Computed values

Task: estimate the DFT (PBE) result for Re₃S₃I₂Cl in No. 2.
Answer: mass per unit volume 5.25 g/cm^3, signed distance to the hull of all other phases (positive above) -41 meV atom⁻¹ and cohesive energy 4.60 eV atom⁻¹

Q: What does r2SCAN+rVV10 give for CuRbBr₃ in No. 60?
A: The mass per unit volume is 4.47 g/cm^3, the signed distance to the hull of all other phases (positive above) is 13 meV atom⁻¹ and the cohesive energy is 2.94 eV atom⁻¹.